Relaxed structures from a DFT study of interstitial H near the interface of SiO2 on Si0.75Ge0.25(001) strained to Si

They can include metastable forms and reference structures, such as a clean host or a free molecule. Learned potentials proposed many of the starting structures, and made any amorphous part.

A periodic cell (Ge40H13O138Si226, net moment 1 μB), relaxed in HSE06:
417
Lattice="10.8886 10.8886 0 -10.8886 10.8886 0 0.5327 0.1803 30.2467" pbc="T T T"
O 2.802 8.165 0.104
O -8.064 8.192 0.175
O -2.531 2.71 0.298
O -2.571 13.609 0.278
Si 1.646 7.093 0.583
Si -6.944 9.314 0.647
Si -6.467 15.021 0.633
Si 4.398 14.993 0.643
Si 1.669 17.983 0.609
Si -9.591 12.16 0.718
Si 1.204 12.191 0.74
Si -3.437 7.362 0.788
Si -1.758 9.101 0.759
Si 7.279 12.45 0.77
Si -3.641 12.457 0.776
Si -3.423 18.288 0.79
Si -1.722 20 0.76
Si -1.421 3.783 0.865
Si -1.467 14.688 0.86
Si 2.837 5.44 1.842
Si 2.793 10.931 1.946
Si 2.828 16.306 1.863
Si -2.561 5.516 1.992
Si -5.304 8.197 1.961
Si 0.088 8.194 1.963
Si -8.06 10.917 1.987
Si 5.689 13.641 2.041
Si -2.577 16.427 1.995
Si 0.106 19.088 1.98
Si 5.699 8.178 2.096
Si 8.316 10.848 2.113
Si -2.597 10.851 2.105
Si -5.212 13.659 2.058
Si 0.086 2.616 2.19
Si 0.023 13.536 2.206
Si 1.534 4.084 3.318
Si -6.68 6.776 3.272
Si 4.201 6.797 3.267
Si 1.473 9.543 3.322
Si -6.675 12.295 3.328
Si 4.224 12.269 3.293
Si 1.517 14.959 3.328
Si -3.89 4.134 3.396
Si -1.186 6.806 3.383
Si -9.409 9.545 3.355
Si -4.031 9.55 3.413
Si -3.898 15.042 3.403
Si -1.178 17.697 3.389
Si 6.93 9.557 3.482
Si -1.283 12.176 3.526
Si 9.637 12.178 3.521
Si -8.012 8.168 4.669
Si -2.587 8.188 4.715
Si 2.87 8.183 4.66
Si 2.89 13.625 4.7
Si -8 13.655 4.722
Ge 5.543 16.331 4.742
Si -2.569 2.753 4.782
Ge 0.156 5.413 4.755
Ge 0.134 10.821 4.823
Ge -5.376 10.916 4.788
Ge 5.52 10.917 4.788
Si -2.586 13.648 4.79
Ge -5.352 16.347 4.75
Ge 0.156 16.299 4.765
Si -2.536 19.073 4.767
Ge 0.139 21.713 4.845
Ge -3.94 6.835 6.146
Ge 1.542 6.835 6.132
Si -6.725 9.504 6.138
Si 4.165 9.507 6.135
Ge 1.524 12.276 6.145
Si 4.2 14.957 6.144
Ge 1.543 17.718 6.142
Si -1.215 4.062 6.17
Si -1.268 9.482 6.181
Ge -9.36 12.288 6.155
Ge -3.961 12.298 6.184
Ge 6.936 12.301 6.181
Si -1.22 14.949 6.174
Si -6.686 14.973 6.163
Ge -3.936 17.729 6.155
Si -1.238 20.375 6.224
Si -2.573 5.427 7.517
Si 2.877 5.448 7.545
Si -5.341 8.196 7.526
Si 0.118 8.158 7.528
Si 5.546 8.201 7.529
Si -8.032 10.873 7.534
Si -2.587 10.884 7.542
Si 2.854 10.871 7.53
Si -2.574 16.313 7.524
Si 2.882 16.323 7.538
Si 0.129 2.731 7.557
Si 8.302 10.886 7.552
Si 0.13 13.614 7.551
Si -5.337 13.651 7.558
Si 5.554 13.652 7.551
Si 0.14 19.042 7.555
Si 1.52 4.07 8.89
Si -1.234 6.795 8.874
Si 4.207 6.837 8.907
Si -3.964 9.532 8.888
Si 1.486 9.511 8.879
Si 6.923 9.535 8.893
Si -6.7 12.273 8.87
Si -1.248 12.262 8.909
Si 4.189 12.273 8.863
Si 9.64 12.266 8.915
Si -3.928 14.969 8.899
Si 1.521 14.953 8.887
Si 6.96 14.972 8.893
Si -1.233 17.682 8.881
Si 4.209 17.719 8.902
Si 1.499 20.403 8.895
Si -2.59 8.16 10.217
Si -2.591 19.048 10.22
Ge 0.122 5.411 10.265
Si 2.85 8.2 10.276
Ge -5.354 10.914 10.264
Ge 0.114 10.861 10.282
Ge 5.531 10.917 10.264
Si -8.005 13.626 10.269
Si -2.585 13.631 10.294
Si 2.885 13.624 10.267
Si 8.3 13.636 10.295
Ge -5.307 16.332 10.281
Ge 0.124 16.294 10.266
Ge 5.583 16.331 10.281
Si 2.86 19.084 10.282
Ge 0.114 21.752 10.286
Si -1.286 9.475 11.632
Si 9.602 9.476 11.633
Si -1.231 4.07 11.693
Ge -3.91 6.831 11.693
Ge 1.515 6.794 11.678
Si -6.716 9.57 11.673
Si 4.165 9.573 11.67
Ge -9.354 12.258 11.674
Ge -3.994 12.304 11.707
Ge 1.536 12.255 11.672
Ge 6.891 12.307 11.707
Si -6.664 14.959 11.679
Si -1.228 14.954 11.693
Si 4.225 14.958 11.678
Ge -3.911 17.719 11.695
Ge 1.516 17.679 11.678
Si 0.147 2.72 13.034
Si 0.047 8.113 13.007
Si -5.335 8.238 12.99
Si 5.548 8.239 12.987
Si -2.655 10.817 12.981
Si 8.231 10.82 12.979
Si 0.15 13.605 13.035
Si 0.048 19.001 13.005
Si -2.552 5.429 13.089
Si 2.918 5.425 13.062
Si -8.027 10.901 13.126
Si 2.86 10.902 13.128
Si -2.551 16.316 13.088
Si 2.92 16.311 13.063
Si -5.357 13.676 13.157
Si 5.529 13.678 13.16
Si -1.274 12.176 14.238
Si 9.612 12.179 14.237
Si 1.424 9.437 14.312
Si 1.424 20.326 14.31
Si 1.555 4.05 14.391
Si 4.262 6.888 14.36
Si -4.008 9.524 14.415
Si 6.877 9.527 14.411
Si 1.556 14.935 14.394
Si 4.264 17.776 14.36
Si -1.248 6.804 14.485
Si -6.712 12.309 14.549
Si -3.911 15.022 14.491
Si 6.976 15.024 14.492
Si -1.248 17.693 14.483
Si 4.174 12.311 14.552
Si 0.01 10.757 15.583
Si 10.899 10.761 15.578
Si 2.807 8.158 15.697
Si -2.512 13.534 15.68
Si 8.375 13.537 15.68
Si 2.807 19.047 15.694
Ge 0.205 5.411 15.789
Ge -5.119 5.749 15.834
Ge 5.771 5.749 15.83
Si -2.631 8.213 15.798
Si 8.258 8.218 15.791
Ge 0.204 16.299 15.788
Si 3.014 2.971 15.934
Ge -5.31 10.915 15.887
Ge 5.579 10.917 15.888
Si 3.011 13.858 15.942
O 1.065 0.893 16.303
O 1.063 11.777 16.311
Si -0.816 3.625 16.954
Si -0.816 14.512 16.954
Si 4.202 4.606 17.065
Si 1.809 6.572 17.106
Si -6.929 9.615 17.083
Si 3.962 9.615 17.085
Si -1.48 9.754 17.075
Si 9.407 9.76 17.07
Si -3.592 12.052 17.13
Si 7.296 12.057 17.13
Si 4.201 15.494 17.068
Si 1.808 17.462 17.103
Si 0.805 2.021 17.436
O 2.312 2.633 17.433
Si 0.8 12.905 17.443
O 2.307 13.519 17.441
Ge -3.959 7.183 17.505
Ge 6.933 7.183 17.496
O 3.021 5.605 17.63
O -2.522 10.908 17.625
O 8.366 10.913 17.623
O 3.02 16.495 17.631
H -7.862 10.544 17.774
H 3.03 10.544 17.778
H -1.261 4.008 18.304
O -5.871 14.871 18.326
H -1.259 14.897 18.305
O 5.016 14.875 18.331
O 1.089 7.211 18.416
O -0.901 8.963 18.389
O -4.087 12.912 18.423
O 6.801 12.916 18.424
O 1.091 18.106 18.411
O -0.902 19.855 18.383
Si -5.559 8.574 18.615
Si 5.336 8.574 18.612
O 0.312 1.251 18.768
O 0.298 12.136 18.774
O -3.349 4.482 19.148
Si -4.574 14.301 19.09
Si 6.312 14.304 19.095
O -3.347 15.367 19.136
Si -0.262 18.574 19.147
O -1.306 6.429 19.195
Si -0.263 7.68 19.153
O -1.302 17.32 19.185
Si -2.883 6.03 19.386
Si -2.879 16.916 19.371
O -4.974 9.869 19.455
O 5.926 9.867 19.451
O -6.138 7.548 19.765
O 4.757 7.55 19.763
Si 0.03 1.271 20.353
Si 0.02 12.152 20.36
O 0.154 8.164 20.637
O -5.057 14.004 20.586
O 5.827 14.007 20.59
O 0.156 19.061 20.629
O -1.566 12.093 20.733
O 9.331 12.096 20.714
O 0.66 2.639 20.902
Si 5.638 10.426 20.948
O 0.66 13.515 20.907
O -3.143 6.325 20.973
Si -5.265 10.427 20.952
O -10.188 10.81 20.961
O 0.688 10.8 20.966
O -6.256 11.695 21.016
O 4.643 11.691 21.01
O -3.142 17.21 20.957
O -7.642 13.886 21.225
O 3.246 13.869 21.247
Si -6.325 7.686 21.372
Si 4.572 7.69 21.37
Si 4.706 13.245 21.457
Si -6.188 13.253 21.451
Si 0.032 9.458 21.596
O -3.862 10.909 21.561
O 7.041 10.911 21.554
O 1.584 15.869 21.646
Si 0.046 20.355 21.59
O 1.587 4.995 21.652
O 3.051 7.286 21.726
O 3.045 18.159 21.726
Si 1.778 3.375 21.794
O -5.968 9.217 21.778
O 4.936 9.219 21.777
O -1.549 9.725 21.835
O 9.356 9.737 21.841
Si -2.308 11.152 21.836
Si 8.594 11.163 21.826
Si 1.774 14.251 21.802
O -5.358 6.703 22.199
O 5.541 6.705 22.196
Si -3.869 6.125 22.412
Si -3.86 17.009 22.398
Si 2.334 6.104 22.561
Si 2.329 16.976 22.559
O -3.917 4.571 22.879
O -3.911 15.455 22.865
O 0.759 9.182 23
O -5.697 13.445 22.981
O 5.21 13.426 22.985
O 0.785 20.071 22.987
O 1.531 2.837 23.292
O -2.168 11.837 23.283
O 8.735 11.869 23.262
O 1.512 13.723 23.301
O 3.476 5.279 23.354
O 3.461 16.142 23.357
O -3.17 6.974 23.6
O -3.142 17.852 23.577
O 1.355 6.735 23.67
O 1.343 17.611 23.659
Si -4.699 14.403 23.822
Si 6.194 14.395 23.83
H 1.973 3.253 24.036
H 1.95 14.136 24.049
Si 0.658 8.095 24.185
Si 0.675 18.986 24.172
O -0.865 7.752 24.502
O -0.855 18.674 24.496
Si -2.818 12.1 24.727
Si 8.09 12.105 24.713
O -3.703 13.45 24.658
O 7.202 13.456 24.668
Si 3.919 5.141 24.889
Si -2.305 7.231 24.942
O 5.317 15.234 24.902
O -5.558 15.26 24.894
Si 3.905 16.002 24.892
Si -2.287 18.122 24.921
O 7.186 10.809 25.121
O -3.719 10.812 25.165
O 2.741 4.233 25.544
O 1.347 8.677 25.507
O 1.384 19.556 25.487
O 4.051 6.595 25.565
O 2.729 15.101 25.56
O 4.043 17.458 25.558
O 9.321 12.333 25.732
O -1.587 12.352 25.741
O -2.133 16.726 25.74
O -2.171 5.828 25.753
O -2.932 8.384 25.901
O 7.944 8.373 25.872
O -5.447 8.812 25.978
O 5.436 8.857 25.985
Si 6.892 9.573 26.136
H -8.027 10.614 26.126
H 2.79 10.653 26.14
Si -4.013 9.563 26.165
O 0.765 2.691 26.381
O 0.747 13.577 26.409
Si -6.352 7.643 26.662
Si 4.531 7.684 26.662
Si -8.731 9.448 26.669
Si 2.11 9.475 26.684
Si 2.032 3.58 26.839
Si -0.729 2.235 26.855
Si -0.754 13.138 26.87
Si 2.028 14.449 26.861
O -1.527 3.61 27.197
Si -1.926 5.185 27.218
O -1.542 14.519 27.211
Si -1.909 16.102 27.216
O -7.648 8.388 27.286
O 3.228 8.429 27.279
O 6.99 10.223 27.621
O -7.762 13.538 27.568
O 3.119 13.496 27.57
O -3.979 10.198 27.661
O 5.318 14.977 27.679
O -5.573 15.054 27.658
O 1.608 4.785 27.812
O -5.513 6.786 27.761
O 5.374 6.846 27.773
O 1.037 9.966 27.801
O 1.096 20.847 27.782
O -0.722 6.023 27.93
O 1.626 15.649 27.852
O -0.689 16.926 27.922
O -5.528 12.352 27.999
O -3.281 16.303 28.037
O -3.292 5.349 28.054
O -0.588 12.082 28.094
O 10.354 12.073 28.078
O 5.318 12.27 28.074
Si -6.316 13.736 28.255
Si 4.552 13.676 28.287
Si 6.017 16.298 28.333
Si -4.86 16.358 28.33
Si -4.74 11.138 28.737
Si 6.239 11.106 28.745
Si 0.562 5.527 28.787
Si 0.073 10.783 28.816
Si 11.029 10.777 28.796
Si 0.581 16.425 28.803
H 3.038 10.561 29.192
O -1.019 9.742 29.421
O 9.932 9.758 29.428
O 1.357 6.725 29.512
O 1.396 17.618 29.524
H -3.187 7.295 29.603
H 7.673 7.336 29.615
O 5.37 10.076 29.65
O -5.779 10.21 29.562
O -3.671 11.843 29.713
O 7.311 11.879 29.66
O -6.484 14.053 29.835
O 0.023 4.46 29.859
O 4.359 14.02 29.859
O 0 15.38 29.875
O 5.763 16.232 29.937
O -5.094 16.262 29.936
H 2.393 2.391 29.995
H 2.297 13.271 29.976
O -9.926 11.259 30.095
Si 3.848 9.9 30.232
O 0.828 11.278 30.156

A periodic cell (Ge40H13O138Si226, charge -1), relaxed in HSE06:
417
Lattice="10.8886 10.8886 0 -10.8886 10.8886 0 0.5327 0.1803 30.2467" pbc="T T T"
O -8.079 8.202 0.181
O 2.868 8.175 0.188
O -2.553 2.705 0.273
O -2.557 13.599 0.276
Si -1.642 8.768 0.517
Si 1.713 7.071 0.623
Si 4.42 15.012 0.643
Si 1.664 17.99 0.623
Si 1.282 1.282 0.729
Si -6.955 9.319 0.666
Si 3.958 9.314 0.662
Si 1.295 12.158 0.728
Si -6.448 14.981 0.652
Si -3.535 7.359 0.84
Si -3.584 12.407 0.803
Si 7.256 12.456 0.777
Si -3.419 18.257 0.799
Si -1.73 19.993 0.77
Si -1.46 3.797 0.863
Si -1.436 14.654 0.856
Si 2.863 5.397 1.867
Si 2.824 16.303 1.866
Si -2.593 5.521 1.993
Si -5.358 8.207 2.014
Si 0.134 8.177 1.969
Si 5.601 8.2 1.973
Si -2.473 10.742 1.974
Si -8.067 10.931 1.991
Si 2.822 10.907 1.998
Si -2.557 16.397 1.998
Si 0.1 19.09 1.994
Si 8.301 10.851 2.11
Si -5.176 13.622 2.056
Si 5.683 13.651 2.066
Si 0.054 2.623 2.184
Si 0.043 13.468 2.197
Si 1.526 4.064 3.324
Si 4.218 6.773 3.279
Si -6.661 12.289 3.332
Si 4.212 12.287 3.33
Si 1.505 14.94 3.314
Si 4.173 17.667 3.301
Si -3.892 4.142 3.415
Si -1.176 6.801 3.354
Si 1.468 9.533 3.361
Si 6.87 9.55 3.424
Si -9.413 9.553 3.36
Si -3.978 9.578 3.354
Si -3.889 15.021 3.409
Si -1.184 17.69 3.392
Si -1.325 12.13 3.484
Si 9.619 12.179 3.523
Ge 0.141 5.402 4.747
Si -8.033 8.169 4.69
Si -2.579 8.189 4.682
Si 2.876 8.165 4.67
Si -8.002 13.639 4.72
Si 2.877 13.643 4.72
Si -2.582 19.072 4.727
Si -2.58 2.751 4.795
Ge 0.11 10.831 4.822
Ge -5.342 10.898 4.761
Ge 5.513 10.911 4.792
Si -2.567 13.629 4.781
Ge -5.341 16.332 4.752
Ge 0.153 16.288 4.761
Ge 5.532 16.337 4.753
Ge 0.126 21.715 4.844
Ge -3.93 6.845 6.131
Ge 1.532 6.819 6.129
Si -6.71 9.507 6.126
Si 4.162 9.497 6.141
Ge 1.511 12.274 6.146
Ge 1.525 17.713 6.149
Si -1.214 4.054 6.176
Si -1.275 9.474 6.174
Ge -9.363 12.28 6.158
Ge -3.959 12.294 6.175
Ge 6.93 12.291 6.186
Si -1.222 14.941 6.172
Si -6.691 14.967 6.157
Si 4.193 14.966 6.158
Ge -3.939 17.723 6.157
Si -1.271 20.369 6.196
Si -2.577 5.426 7.511
Si 2.873 5.441 7.542
Si -5.337 8.194 7.52
Si 0.113 8.152 7.521
Si 5.546 8.195 7.533
Si -8.027 10.865 7.526
Si -2.59 10.878 7.537
Si 2.847 10.868 7.527
Si -5.338 13.645 7.549
Si -2.573 16.31 7.522
Si 2.873 16.329 7.549
Si 0.11 19.04 7.542
Si 0.127 2.722 7.561
Si 8.296 10.88 7.553
Si 0.127 13.614 7.557
Si 5.546 13.646 7.552
Si 1.519 4.064 8.891
Si -1.238 6.792 8.871
Si 4.202 6.831 8.906
Si -3.965 9.531 8.887
Si 1.48 9.505 8.875
Si 6.921 9.529 8.897
Si -6.702 12.271 8.865
Si -1.254 12.257 8.907
Si 4.181 12.268 8.864
Si 9.638 12.258 8.915
Si -3.932 14.966 8.893
Si 1.517 14.952 8.892
Si 6.958 14.97 8.889
Si -1.242 17.68 8.884
Si 4.209 17.723 8.901
Si 1.489 20.397 8.878
Si -2.592 8.157 10.215
Si -2.595 19.045 10.225
Ge 0.119 5.407 10.262
Si 2.846 8.197 10.274
Ge -5.357 10.912 10.261
Ge 0.11 10.858 10.279
Ge 5.526 10.914 10.264
Si -8.006 13.622 10.269
Si -2.59 13.63 10.291
Si 2.882 13.622 10.269
Si 8.298 13.633 10.291
Ge -5.31 16.327 10.279
Ge 0.12 16.295 10.268
Ge 5.581 16.328 10.277
Si 2.852 19.084 10.274
Ge 0.114 21.745 10.283
Si -1.288 9.473 11.631
Si 9.602 9.473 11.634
Si -1.233 4.066 11.69
Ge -3.913 6.829 11.691
Ge 1.511 6.79 11.677
Si -6.724 9.571 11.668
Si 4.161 9.569 11.67
Ge -9.356 12.254 11.673
Ge -3.999 12.304 11.705
Ge 1.531 12.252 11.671
Ge 6.889 12.305 11.705
Si -6.666 14.956 11.679
Si -1.234 14.953 11.691
Si 4.223 14.956 11.677
Ge -3.917 17.715 11.696
Ge 1.515 17.68 11.677
Si 0.146 2.717 13.033
Si 0.045 8.112 13.005
Si -5.34 8.237 12.985
Si 5.545 8.237 12.987
Si -2.658 10.817 12.978
Si 8.231 10.818 12.978
Si 0.146 13.605 13.032
Si 0.047 19 13.007
Si -2.554 5.427 13.086
Si 2.916 5.423 13.062
Si -8.029 10.9 13.127
Si 2.858 10.9 13.127
Si -2.555 16.314 13.088
Si 2.919 16.311 13.061
Si -5.36 13.675 13.159
Si 5.528 13.676 13.159
Si -1.277 12.177 14.237
Si 9.612 12.177 14.236
Si 1.422 9.437 14.313
Si 1.424 20.325 14.313
Si 1.554 4.047 14.392
Si 4.26 6.886 14.361
Si -4.013 9.525 14.41
Si 6.875 9.525 14.411
Si 1.554 14.935 14.39
Si 4.262 17.776 14.359
Si -1.25 6.804 14.483
Si -3.915 15.021 14.491
Si 6.974 15.023 14.49
Si -1.25 17.691 14.483
Si -6.716 12.309 14.552
Si 4.173 12.309 14.55
Si 0.008 10.759 15.58
Si 10.896 10.758 15.58
Si 2.806 8.158 15.697
Si -2.515 13.534 15.679
Si 8.374 13.535 15.678
Si 2.807 19.046 15.696
Ge 0.204 5.412 15.787
Ge -5.119 5.75 15.832
Ge 5.769 5.748 15.832
Si -2.633 8.216 15.792
Si 8.255 8.215 15.794
Ge 0.204 16.299 15.786
Si 3.01 2.97 15.939
Ge -5.311 10.916 15.888
Ge 5.578 10.916 15.888
Si 3.011 13.859 15.937
O 1.06 0.888 16.313
O 1.06 11.776 16.315
Si -0.819 3.626 16.952
Si -0.818 14.514 16.951
Si 4.2 4.605 17.067
Si 1.808 6.572 17.103
Si -6.927 9.614 17.087
Si 3.962 9.614 17.086
Si -1.484 9.757 17.069
Si 9.405 9.756 17.071
Si -3.593 12.055 17.13
Si 7.296 12.055 17.129
Si 4.201 15.494 17.065
Si 1.809 17.46 17.102
Si 0.797 2.02 17.44
O 2.305 2.631 17.439
Si 0.799 12.91 17.441
O 2.307 13.522 17.438
Ge -3.957 7.185 17.5
Ge 6.929 7.184 17.502
O 3.019 5.605 17.633
O -2.524 10.91 17.626
O 8.365 10.91 17.625
O 3.02 16.493 17.632
H -7.86 10.542 17.779
H 3.029 10.543 17.78
H -1.263 4.007 18.303
O -5.872 14.873 18.331
H -1.263 14.899 18.302
O 5.017 14.873 18.329
O 1.092 7.216 18.414
O -0.902 8.964 18.382
O -4.085 12.917 18.424
O 6.805 12.918 18.424
O 1.089 18.102 18.411
O -0.903 19.854 18.385
Si -5.552 8.577 18.615
Si 5.332 8.575 18.616
O 0.294 1.256 18.773
O 0.299 12.15 18.777
O -3.348 4.486 19.144
Si -0.262 7.684 19.146
Si -4.573 14.305 19.092
Si 6.316 14.305 19.091
O -3.347 15.373 19.144
Si -0.261 18.573 19.149
O -1.302 6.43 19.186
O -1.304 17.322 19.195
Si -2.88 6.035 19.379
Si -2.882 16.922 19.383
O -4.964 9.873 19.454
O 5.923 9.868 19.456
O -6.124 7.552 19.77
O 4.753 7.552 19.769
Si 0.028 1.272 20.36
Si 0.028 12.164 20.363
O 0.153 8.171 20.629
O -5.053 14.009 20.589
O 5.836 14.009 20.587
O 0.163 19.06 20.629
O -1.557 12.109 20.739
O 9.333 12.1 20.743
O 0.67 2.635 20.904
O 0.673 13.523 20.913
O -3.135 6.333 20.966
Si -5.252 10.433 20.95
Si 5.638 10.426 20.954
O -10.187 10.808 20.958
O 0.695 10.807 20.96
O -6.247 11.698 21.012
O 4.65 11.696 21.018
O -3.141 17.216 20.97
O -7.634 13.881 21.24
O 3.258 13.878 21.245
Si -6.31 7.694 21.377
Si 4.568 7.691 21.376
Si -6.177 13.253 21.457
Si 4.716 13.252 21.46
O 1.596 4.99 21.645
Si 0.037 9.465 21.589
O -3.851 10.922 21.557
O 7.044 10.903 21.561
O 1.6 15.881 21.649
Si 0.051 20.353 21.591
O 3.049 7.283 21.732
O 3.057 18.175 21.728
Si 1.784 3.372 21.8
O -5.953 9.226 21.78
O 4.932 9.221 21.782
O -1.543 9.736 21.831
O 9.36 9.73 21.841
Si -2.299 11.165 21.84
Si 8.595 11.154 21.845
Si 1.788 14.262 21.806
O -5.339 6.715 22.205
O 5.537 6.706 22.201
Si -3.85 6.134 22.412
Si -3.862 17.02 22.414
Si 2.33 6.099 22.564
Si 2.341 16.991 22.562
O -3.898 4.576 22.866
O -3.909 15.466 22.881
O 0.769 9.186 22.987
O -5.677 13.438 22.984
O 5.222 13.438 22.984
O 0.794 20.076 22.986
O 1.526 2.84 23.297
O -2.16 11.847 23.286
O 8.729 11.835 23.291
O 1.532 13.735 23.305
O 3.465 5.279 23.369
O 3.484 16.168 23.353
O -3.138 6.975 23.596
O -3.156 17.874 23.593
O 1.326 6.726 23.65
O 1.349 17.62 23.66
Si -4.692 14.405 23.833
Si 6.211 14.407 23.825
H 1.957 3.254 24.049
H 1.959 14.155 24.056
Si 0.669 8.102 24.177
Si 0.676 18.993 24.175
O -0.857 7.793 24.519
O -0.858 18.687 24.482
Si -2.794 12.115 24.739
Si 8.082 12.103 24.738
O -3.687 13.462 24.666
O 7.215 13.465 24.662
Si 3.907 5.127 24.905
Si -2.289 7.242 24.95
O -5.567 15.248 24.898
O 5.343 15.258 24.89
Si 3.936 16.036 24.887
Si -2.29 18.15 24.933
O -3.688 10.827 25.185
O 7.159 10.828 25.166
O 1.405 8.671 25.472
O 4.083 17.49 25.549
O 1.379 19.559 25.492
O 2.73 4.214 25.552
O 4.042 6.574 25.588
O 2.757 15.147 25.554
O -1.553 12.376 25.734
O -2.142 5.839 25.755
O 9.312 12.333 25.754
O -2.134 16.758 25.752
O -2.94 8.383 25.902
O 7.96 8.409 25.887
O 5.441 8.822 25.977
O -5.445 8.855 25.979
H -8.038 10.623 26.127
H 2.857 10.635 26.107
Si -3.999 9.578 26.182
Si 6.871 9.576 26.166
O 0.768 2.664 26.387
O 0.77 13.64 26.356
Si -6.332 7.675 26.665
Si 4.53 7.667 26.681
Si -8.735 9.455 26.675
Si 2.147 9.476 26.661
Si 2.041 14.501 26.85
Si -0.729 2.236 26.873
Si 2.035 3.551 26.855
Si -0.716 13.18 26.85
O -1.515 3.62 27.204
Si -1.884 5.205 27.226
O -1.523 14.548 27.19
Si -1.911 16.122 27.224
O -7.644 8.397 27.283
O 3.236 8.425 27.288
O -7.75 13.503 27.562
O 3.126 13.556 27.574
O 1.062 9.993 27.737
O -3.963 10.193 27.681
O 6.913 10.203 27.663
O -5.578 15.036 27.665
O 5.332 15.044 27.658
O 1.617 4.731 27.849
O -5.478 6.833 27.762
O 5.373 6.832 27.792
O 1.619 15.702 27.83
O 1.088 20.848 27.785
O -0.65 6.029 27.896
O -0.705 16.95 27.947
O -5.525 12.329 27.997
O 5.354 12.344 27.995
O -3.289 16.293 28.037
O -3.255 5.381 28.058
O 10.344 12.072 28.096
O -0.499 12.158 28.08
Si -6.311 13.711 28.264
Si 4.577 13.735 28.259
Si -4.866 16.337 28.344
Si 6.052 16.344 28.337
Si 6.151 11.14 28.743
Si 0.606 5.545 28.812
Si 0.132 10.827 28.777
Si 11.025 10.774 28.808
Si -4.728 11.132 28.759
Si 0.575 16.442 28.811
O 9.929 9.753 29.437
O -1.027 9.897 29.379
O 1.526 6.675 29.502
O 1.383 17.633 29.539
O -5.768 10.198 29.58
O 5.123 10.212 29.575
H -3.171 18.201 29.613
H -3.327 7.275 29.668
O -3.679 11.863 29.723
O 7.224 11.851 29.708
O -6.48 14.027 29.842
O 4.419 14.041 29.839
O -0.001 4.513 29.884
O 0.017 15.369 29.867
O -5.092 16.238 29.948
O 5.779 16.254 29.936
H 2.371 2.407 30.006
H -0.721 7.65 30.019
O 1.042 11.264 30.032
O -9.922 11.255 30.1
H 2.408 13.33 30.068
